DFT results

PBEsol run on Al3Ga2N5 (space group #160), neutral nitrogen self-interstitial, 40-atom cell, μ_i = μ_i(pure element) finished: E_f = 4.53 eV
PET-MAD-S 1.6 (machine-learned potential) run on AgAu5Sb4Sn4 (space group #2) finished: bulk elastic modulus = 69 GPa
BLYP run on ZrOsAs (space group P31m) finished: mean density of states in a window of roughly ±0.4 eV centred on E_F = 0.494 states/eV per atom
r2SCAN run on Y3Pd2Ga (space group P4/mmm), La substituting for Y (8-fold site), 1 in 12 finished: ΔE_sub = 0.35 eV
r2SCAN-L run on As5Ga8Sb3 (space group #25) finished: calculated HOMO-LUMO gap = 0.161 eV
PBEsol run on NiPd3Ti4 (space group #8) finished: ΔH_f = -0.51 eV/atom
PET-OMat-S (machine-learned potential) run on Pt2Cu (space group I4/mmm), (001) surface, 5.6 Å film finished: γ_surf = 1.82 J/m²
mBEEF run on Ca2Pd4Ga3Sb (space group P-4m2), neutral Ca vacancy, 30-atom cell finished: mean density of states in a window of roughly ±0.4 eV centred on E_F = 0.423 states/eV per atom